Calculated properties

SrLaMgNbO6 (I-4)
functional: r2SCAN
r2SCAN-calculated gap in the absence of spin-orbit effects: 4.04 eV

IrNi$_4$La (Cmmm)
functional: r2SCAN
CIE L*: 83
CIELAB red-green coordinate a*: 0.00
colour coordinate b*: 4
metric chroma C*$_{ab}$: 4

K2CaMg5Si8O22(OH)2 (C2)
functional: r2SCAN
electric field gradient (EFG) V$_{zz}$ at calcium nuclei: 3.42 ×10²¹ V/m²
calcium electric field gradient (EFG) asymmetry parameter: 0.92
magnitude of the Ca quadrupole coupling constant: 3.38 MHz
Ca NQR frequency ν$_{NQR}$ (highest line): 0.658 MHz
electric field gradient (EFG) V$_{zz}$ at hydrogen nuclei: 4.84 ×10²¹ V/m²
hydrogen electric field gradient (EFG) asymmetry parameter: 0.01

apatite-type V$_3$Pb$_5$O$_{12}$Cl
functional: r2SCAN shifted to the HSE06 gap
refractive index perpendicular to the c axis at 589 nm: 2.29
c-axis refractive index at 589 nm: 2.27
observed: refractive index 2.35 (vanadinite, at 589 nm, in the basal plane), refractive index 2.35 (apatite, at 589 nm, along c)

Pt$_{12}$MnCr$_3$ (P4/mmm)
functional: r2SCAN
number of electrons in occupied 3d states per Cr atom: 4.9
mean energy of the filled chromium 3d states measured from the Fermi level: -2.08 eV
number of electrons in occupied 3d states per Mn atom: 5.5
mean energy of the filled manganese 3d states measured from the Fermi level: -2.94 eV
number of electrons in occupied 5d states per Pt atom: 9.0
mean energy of the filled platinum 5d states measured from the Fermi level: -3.63 eV

In4Te3Se (Pmn21)
functional: r2SCAN+rVV10
hole effective mass along the a axis: 0.29 m0
hole effective mass along b: 0.32 m0
c-axis hole effective mass: 0.93 m0

Ce$_2$CaSrAs$_4$ (P2/m)
functional: HSE06
calculated energy band gap: 1.1 eV

CoK$_2$SiO$_4$ (Pca2$_1$)
functional: r2SCAN+U
average K Bader charge: 0.85 e
average Co Bader charge: 1.35 e
average Si Bader charge: 3.30 e
average O Bader charge: -1.58 e